{"formula": "Sc6BiAs2P3", "sg": "C2/m", "xc": "DFT-r2SCAN", "average interband contribution to Im(ε) in the 800–2500 nm range": 11}
{"formula": "Ba10N5Cl4F", "sg": "R-3m", "xc": "r²SCAN+rVV10 shifted to the HSE06 gap", "calculated absorption onset energy minus bandgap [eV]": 0.34, "direct absorption edge (α = 10 μm⁻¹) [eV]": 2.97, "α_direct at λ = 589 nm [per μm]": 0.39, "ideal PCE at 0.5 μm absorber thickness (direct transitions only) [%]": 16.4}